| Compound | Symmetry | Theory | Formation energy [eV/atom] |
|---|---|---|---|
| Ca2Pd3PtSn4 | P-4m2 | r2SCAN | -0.72 |
| triclinic Mo13W2 | P-1 | r2SCAN | 0.00 |